Simulation summary

According to MACE-MPA-0 (machine-learned potential), TiMnRh2 (P4/mmm) (remark: not the ground state) has a bulk modulus B of 192 GPa.

At the PET-OMAD-S (machine-learned potential) level, Ag$_{2}$HgSiS$_{3}$Te (Cm) shows a bulk modulus B of 50 GPa.

According to MACE-MPA-0 (machine-learned potential), MgMn$_{2}$SSe$_{2}$ (Imm2) (remark: not the ground state) has a bulk modulus B of 45 GPa.

At the DFT-r2SCAN level, Rb2CdPb (Cmcm) shows a bulk modulus B of 13 GPa.

At the DFT-PBEsol level, ScTi$_{3}$Bi$_{2}$P$_{2}$ (P3m1) shows a bulk modulus B of 103 GPa.

According to SevenNet-0 (machine-learned potential), Mn$_{2}$Nb$_{5}$ (I4/mmm) has a bulk modulus B of 184 GPa.

At the SevenNet-l3i5 (machine-learned potential) level, Zr$_{3}$HfAl$_{2}$C$_{2}$ (P$\bar{3}$m1) shows a bulk modulus B of 124 GPa.

According to DFT-PBEsol, Ag$_{2}$AuAl (P4/mmm) has a bulk modulus B of 128 GPa.

At the DFT-PBEsol level, La$_{2}$Y$_{2}$In$_{2}$O (I4/mmm) shows a bulk modulus B of 65 GPa.

At the PET-OMat-S (machine-learned potential) level, Mo$_{2}$WGe$_{2}$ (P4/mbm) (lattice parameters set to Ti$_{2}$WGe$_{2}$ values) shows a bulk modulus B of 179 GPa.

According to PET-OMat-S (machine-learned potential), Nb$_{4}$W$_{5}$Mo (P4/mmm) has a bulk modulus B of 237 GPa.

At the PET-OMat-S (machine-learned potential) level, LaIrGe$_{2}$ (Cmcm) shows a bulk modulus B of 98 GPa.

According to GFN1-xTB (tight binding), V$_{3}$MoC$_{4}$ (P4/mmm) (lattice parameters set to V$_{3}$CrC$_{4}$ values) has a bulk modulus B of 324 GPa.

At the DFT-PBEsol level, TiNb$_{4}$Mo (F$\bar{4}$3m) (lattice parameters set to TiV$_{4}$Mo values) shows a bulk modulus B of 391 GPa.

At the SevenNet-l3i5 (machine-learned potential) level, TaAgCu$_{4}$ (F$\bar{4}$3m) shows a bulk modulus B of 162 GPa.

At the SevenNet-0 (machine-learned potential) level, Cs$_{2}$RhI$_{5}$ (P4/mmm) shows a bulk modulus B of 6 GPa.